Simulation summary

isolated neutral Ne–Se atom pair, lowest-energy electronic state found | scalar-relativistic r2SCAN | energy of the HOMO with the atoms 2.8 Å apart: -5.92 eV | energy of the HOMO with the atoms 3 Å apart: -5.94 eV
isolated neutral Y–Sn atom pair, lowest-energy electronic state found | scalar-relativistic r2SCAN | energy of the HOMO with the atoms 0.7 Å apart: -3.62 eV | energy of the HOMO with the atoms 0.8 Å apart: -4.10 eV | energy of the HOMO with the atoms 0.9 Å apart: -4.13 eV | energy of the HOMO with the atoms 1 Å apart: -4.14 eV | energy of the HOMO with the atoms 1.1 Å apart: -4.11 eV | energy of the HOMO with the atoms 1.2 Å apart: -4.04 eV
isolated neutral Cd–Ir atom pair, lowest-energy electronic state found | scalar-relativistic r2SCAN | energy of the HOMO with the atoms 0.4 Å apart: -4.21 eV | energy of the HOMO with the atoms 0.45 Å apart: -4.94 eV | energy of the HOMO with the atoms 0.5 Å apart: -4.88 eV | energy of the HOMO with the atoms 0.6 Å apart: -6.23 eV | energy of the HOMO with the atoms 0.7 Å apart: -6.14 eV | energy of the HOMO with the atoms 0.8 Å apart: -6.27 eV
isolated neutral Kr–In atom pair, lowest-energy electronic state found | scalar-relativistic r2SCAN | energy of the HOMO with the atoms 3.5 Å apart: -2.99 eV
isolated neutral S–Ta atom pair, lowest-energy electronic state found | scalar-relativistic r2SCAN | energy of the HOMO with the atoms 0.6 Å apart: -3.79 eV | energy of the HOMO with the atoms 0.7 Å apart: -3.82 eV | energy of the HOMO with the atoms 0.8 Å apart: -3.96 eV | energy of the HOMO with the atoms 0.9 Å apart: -4.19 eV | energy of the HOMO with the atoms 1 Å apart: -4.10 eV | energy of the HOMO with the atoms 1.1 Å apart: -3.66 eV
isolated neutral F–Tl atom pair, lowest-energy electronic state found | scalar-relativistic r2SCAN | energy of the HOMO with the atoms 1.2 Å apart: -2.93 eV | energy of the HOMO with the atoms 1.3 Å apart: -3.69 eV | energy of the HOMO with the atoms 1.4 Å apart: -4.44 eV | energy of the HOMO with the atoms 1.5 Å apart: -5.11 eV | energy of the HOMO with the atoms 1.6 Å apart: -5.68 eV | energy of the HOMO with the atoms 1.8 Å apart: -6.50 eV
an isolated pair of neutral H and Ir atoms, lowest electronic state found | scalar-relativistic r2SCAN | energy of the HOMO with the atoms 1.3 Å apart: -4.84 eV
isolated neutral W–Tl atom pair, lowest-energy electronic state found | scalar-relativistic r2SCAN | energy of the HOMO with the atoms 0.45 Å apart: -1.97 eV | energy of the HOMO with the atoms 0.5 Å apart: -3.76 eV | energy of the HOMO with the atoms 0.6 Å apart: -4.15 eV | energy of the HOMO with the atoms 0.7 Å apart: -4.61 eV | energy of the HOMO with the atoms 0.8 Å apart: -4.44 eV | energy of the HOMO with the atoms 0.9 Å apart: -4.33 eV
isolated neutral Zn–Kr atom pair, lowest-energy electronic state found | scalar-relativistic r2SCAN | energy of the HOMO with the atoms 0.25 Å apart: -2.69 eV | energy of the HOMO with the atoms 0.3 Å apart: -3.29 eV | energy of the HOMO with the atoms 0.35 Å apart: -4.07 eV | energy of the HOMO with the atoms 0.4 Å apart: -5.63 eV | energy of the HOMO with the atoms 0.45 Å apart: -4.21 eV | energy of the HOMO with the atoms 0.5 Å apart: -3.54 eV
isolated neutral Mn–W atom pair, lowest-energy electronic state found | scalar-relativistic r2SCAN | energy of the HOMO with the atoms 0.3 Å apart: -5.14 eV | energy of the HOMO with the atoms 0.35 Å apart: -6.69 eV | energy of the HOMO with the atoms 0.4 Å apart: -5.35 eV | energy of the HOMO with the atoms 0.45 Å apart: -4.19 eV | energy of the HOMO with the atoms 0.5 Å apart: -3.92 eV | energy of the HOMO with the atoms 0.6 Å apart: -2.65 eV
an isolated pair of neutral Rb and Pb atoms, lowest electronic state found | scalar-relativistic r2SCAN | energy of the HOMO with the atoms 1.4 Å apart: -2.96 eV | energy of the HOMO with the atoms 1.5 Å apart: -2.89 eV | energy of the HOMO with the atoms 1.6 Å apart: -2.83 eV | energy of the HOMO with the atoms 1.8 Å apart: -2.72 eV | energy of the HOMO with the atoms 2 Å apart: -2.63 eV | energy of the HOMO with the atoms 2.2 Å apart: -2.56 eV
isolated neutral Sb–Sb diatomic system, lowest-energy electronic state found | scalar-relativistic r2SCAN | energy of the HOMO with the atoms 1.4 Å apart: -4.43 eV | energy of the HOMO with the atoms 1.5 Å apart: -4.73 eV | energy of the HOMO with the atoms 1.6 Å apart: -5.02 eV | energy of the HOMO with the atoms 1.8 Å apart: -5.54 eV | energy of the HOMO with the atoms 2 Å apart: -5.95 eV | energy of the HOMO with the atoms 2.2 Å apart: -6.22 eV
isolated neutral He–Tc atom pair, lowest-energy electronic state found | scalar-relativistic r2SCAN | energy of the HOMO with the atoms 0.3 Å apart: -4.61 eV | energy of the HOMO with the atoms 0.35 Å apart: -4.63 eV | energy of the HOMO with the atoms 0.4 Å apart: -4.69 eV | energy of the HOMO with the atoms 0.45 Å apart: -4.78 eV | energy of the HOMO with the atoms 0.5 Å apart: -4.68 eV | energy of the HOMO with the atoms 0.6 Å apart: -4.47 eV
isolated neutral Li–F atom pair, lowest-energy electronic state found | scalar-relativistic r2SCAN | energy of the HOMO with the atoms 0.25 Å apart: -3.76 eV | energy of the HOMO with the atoms 0.3 Å apart: -3.86 eV | energy of the HOMO with the atoms 0.35 Å apart: -3.97 eV | energy of the HOMO with the atoms 0.4 Å apart: -4.05 eV | energy of the HOMO with the atoms 0.45 Å apart: -4.10 eV | energy of the HOMO with the atoms 0.5 Å apart: -4.12 eV
isolated neutral He–As atom pair, lowest-energy electronic state found | scalar-relativistic r2SCAN | energy of the HOMO with the atoms 0.7 Å apart: -5.70 eV | energy of the HOMO with the atoms 0.8 Å apart: -5.51 eV | energy of the HOMO with the atoms 0.9 Å apart: -5.35 eV | energy of the HOMO with the atoms 1 Å apart: -5.21 eV | energy of the HOMO with the atoms 1.1 Å apart: -5.09 eV | energy of the HOMO with the atoms 1.2 Å apart: -4.98 eV
isolated neutral Se–La atom pair, lowest-energy electronic state found | scalar-relativistic r2SCAN | energy of the HOMO with the atoms 0.3 Å apart: -3.04 eV | energy of the HOMO with the atoms 0.35 Å apart: -2.38 eV | energy of the HOMO with the atoms 0.4 Å apart: -2.26 eV | energy of the HOMO with the atoms 0.45 Å apart: -2.42 eV | energy of the HOMO with the atoms 0.5 Å apart: -3.96 eV | energy of the HOMO with the atoms 0.6 Å apart: -3.23 eV
isolated neutral Si–Rb atom pair, lowest-energy electronic state found | scalar-relativistic r2SCAN | energy of the HOMO with the atoms 1.1 Å apart: -2.79 eV | energy of the HOMO with the atoms 1.2 Å apart: -2.82 eV | energy of the HOMO with the atoms 1.3 Å apart: -2.87 eV | energy of the HOMO with the atoms 1.4 Å apart: -2.90 eV | energy of the HOMO with the atoms 1.5 Å apart: -2.92 eV | energy of the HOMO with the atoms 1.6 Å apart: -2.90 eV
isolated neutral C–I atom pair, lowest-energy electronic state found | scalar-relativistic r2SCAN | energy of the HOMO with the atoms 1.1 Å apart: -3.85 eV | energy of the HOMO with the atoms 1.2 Å apart: -3.85 eV | energy of the HOMO with the atoms 1.3 Å apart: -3.93 eV | energy of the HOMO with the atoms 1.4 Å apart: -4.06 eV | energy of the HOMO with the atoms 1.5 Å apart: -4.23 eV | energy of the HOMO with the atoms 1.6 Å apart: -4.42 eV
isolated neutral Co–Te atom pair, lowest-energy electronic state found | scalar-relativistic r2SCAN | energy of the HOMO with the atoms 0.3 Å apart: -2.76 eV | energy of the HOMO with the atoms 0.35 Å apart: -3.15 eV | energy of the HOMO with the atoms 0.4 Å apart: -5.26 eV | energy of the HOMO with the atoms 0.45 Å apart: -7.16 eV | energy of the HOMO with the atoms 0.5 Å apart: -6.01 eV | energy of the HOMO with the atoms 0.6 Å apart: -5.58 eV
isolated neutral Sr–Tl atom pair, lowest-energy electronic state found | scalar-relativistic r2SCAN | energy of the HOMO with the atoms 0.8 Å apart: -3.14 eV | energy of the HOMO with the atoms 0.9 Å apart: -3.05 eV | energy of the HOMO with the atoms 1 Å apart: -3.04 eV | energy of the HOMO with the atoms 1.1 Å apart: -3.02 eV | energy of the HOMO with the atoms 1.2 Å apart: -2.97 eV | energy of the HOMO with the atoms 1.3 Å apart: -2.88 eV
isolated neutral N–In atom pair, lowest-energy electronic state found | scalar-relativistic r2SCAN | energy of the HOMO with the atoms 0.45 Å apart: -7.04 eV | energy of the HOMO with the atoms 0.5 Å apart: -6.80 eV | energy of the HOMO with the atoms 0.6 Å apart: -6.70 eV | energy of the HOMO with the atoms 0.7 Å apart: -6.72 eV | energy of the HOMO with the atoms 0.8 Å apart: -6.81 eV | energy of the HOMO with the atoms 0.9 Å apart: -6.96 eV
isolated neutral He–Pd atom pair, lowest-energy electronic state found | scalar-relativistic r2SCAN | energy of the HOMO with the atoms 0.07 Å apart: -5.51 eV | energy of the HOMO with the atoms 0.1 Å apart: -5.52 eV | energy of the HOMO with the atoms 0.125 Å apart: -5.55 eV | energy of the HOMO with the atoms 0.15 Å apart: -5.57 eV | energy of the HOMO with the atoms 0.2 Å apart: -5.60 eV | energy of the HOMO with the atoms 0.25 Å apart: -5.61 eV
an isolated pair of neutral Ar and Xe atoms, lowest electronic state found | scalar-relativistic r2SCAN | energy of the HOMO with the atoms 0.25 Å apart: -3.50 eV | energy of the HOMO with the atoms 0.3 Å apart: -3.90 eV | energy of the HOMO with the atoms 0.35 Å apart: -3.96 eV | energy of the HOMO with the atoms 0.4 Å apart: -4.13 eV | energy of the HOMO with the atoms 0.45 Å apart: -4.03 eV | energy of the HOMO with the atoms 0.5 Å apart: -3.68 eV
isolated neutral Al–Ta atom pair, lowest-energy electronic state found | scalar-relativistic r2SCAN | energy of the HOMO with the atoms 0.25 Å apart: -5.26 eV | energy of the HOMO with the atoms 0.3 Å apart: -5.47 eV | energy of the HOMO with the atoms 0.35 Å apart: -5.26 eV | energy of the HOMO with the atoms 0.4 Å apart: -4.83 eV | energy of the HOMO with the atoms 0.45 Å apart: -4.03 eV | energy of the HOMO with the atoms 0.5 Å apart: -4.07 eV
an isolated pair of neutral P and I atoms, lowest electronic state found | scalar-relativistic r2SCAN | energy of the HOMO with the atoms 2 Å apart: -5.15 eV | energy of the HOMO with the atoms 2.2 Å apart: -5.56 eV